First-principles data

## CuZnSSe (space group P3m1), (11-20) surface, 7.6 Å film
DFT (PBEsol) results
remark: doubtful: it includes the strain energy of another functional's geometry
γ_surf: 0.50 J m-2

## Pt4SeS5Te2, free-standing 2D crystal
HSEsol results
remark: doubtful
CBM depth below vacuum: 4.95 eV

## WC-type TaC (space group P-6m2), (11-20) surface, 9.2 Å film
DFT (PBE) results
density of electronic states g(E) within roughly 0.2 eV on either side of the Fermi level: 0.546 states/eV per atom

## ScZnInO4 (space group R3m), (11-20)-oriented surface, 8.6 Å film
DFT (LDA) results
VBM depth below vacuum: 5.77 eV

## Zn2C (space group P42/mnm), (001)-oriented surface, 6.6 Å film
PBEsol+D3(BJ) results
density of electronic states g(E) within roughly 0.2 eV on either side of the Fermi level: 0.220 states/eV per atom

## WS2 (space group P63/mmc)
SCAN results
theoretical band gap Eg: 1.02 eV
observed: band gap 1.35 eV (layer-type)

## Ga5AlP2As4 (space group Pm)
GFN1-xTB (tight binding) results
arithmetic mean of the Voigt and Reuss shear moduli: 30.98 GPa
E_Hill: 79.25 GPa
Poisson's ratio (Voigt–Reuss–Hill average): 0.279
Vickers hardness HV from an empirical formula: 4.678 GPa

## tetragonal GeO2, (001)-oriented surface, 4.3 Å film
PBE0@PBE results
VBM depth below vacuum: 8.67 eV

## Bi2S3, free-standing 2D crystal
PBE+rVV10L results
CBM depth below vacuum: 5.41 eV

## Cu2Sb-type MnAlGe (space group P4/nmm), (100) surface, 9.6 Å film
DFT (r2SCAN) results
WF: 4.64 eV

## SnSiO4 (space group Cmmm), N_O (4-fold site), 12.5% N
PBEsol+D3(BJ) results
net spin magnetic moment per cell: 1 μB
maximum spin magnetic moment on a single atom: 0.315 μB

## CoSn2 (space group I4/mcm), (101)-oriented surface, 6.1 Å film
DFT (PBEsol) results
density of electronic states g(E) within roughly 0.2 eV on either side of the Fermi level: 0.719 states/eV per atom

## ε-InSe (space group P-6m2), sheet, 1 layer
PBE+D3(BJ) results
ΔEf: -0.41 eV/atom

## Th3Rh3Al2Ga (space group Amm2)
DFT (LDA) results
remark: doubtful: it includes the strain energy of another functional's geometry
ΔEf: -0.88 eV/atom

## CdO (space group Cmc21), under +1% of biaxial strain in the (11-20) plane
rev-vdW-DF2 results
theoretical energy separation between the highest filled and lowest empty states: 0.000 eV

## Sn5C4Ge (space group Cm), neutral C vacancy (site 1 of 4), 30-atom cell
DFT (LDA) results
density of electronic states g(E) within roughly 0.4 eV on either side of the Fermi level: 0.188 states/eV per atom

## rock-salt BaO (space group Fm-3m), F substituting for O, 1 in 16
DFT (PBEsol) results
remark: doubtful: the moment doesn't fit the electron count, so bands are partly filled on this k-mesh
net spin magnetic moment per cell: 0.778 μB
maximum spin magnetic moment on a single atom: 0.011 μB

## SnGe (space group R-3m)
DFT (PBEsol) results
unit-cell parameter a: 4.307 Å
c lattice constant: 21.49 Å
calculated density: 5.521 g cm⁻³
mean nearest-neighbor separation: 2.614 Å
closest contact distance among atoms other than hydrogen: 2.586 Å

## Mn2Sb (space group P4/nmm), (100) surface, 5.8 Å film
DFT (LDA) results
remark: not the ground state
WF: 4.20 eV

## NaLi2N3C3O3 (space group Cm)
MACE-MPA-0+D3(BJ) (machine-learned potential) results
ΔEf: -1.12 eV/atom

## In3TeSeS (space group Cm)
DFT (LDA) results
remark: doubtful: the gap is so narrow that the bands may be inverted
hole eff. mass (directional harmonic avg.): 0.085 mₑ

## BaSr2CdGe4Si (space group Cm)
BLYP results
remark: doubtful: it includes the strain energy of another functional's geometry
ΔE_mix vs. Cm Sr3CdGe4Si and Cm Ba3CdGe4Si: 7.724 meV atom⁻¹

## rock-salt SnS, Au_Sn, 1 in 16
PW91 results
theoretical energy separation between the highest filled and lowest empty states: 0.000 eV

## La2Ni8AlGa (space group P-6m2)
DFT (PBE) results
remark: doubtful: it includes the strain energy of another functional's geometry
ΔE_mix vs. P-6m2 LaNi4Al and P-6m2 LaNi4Ga: -0.055 meV atom⁻¹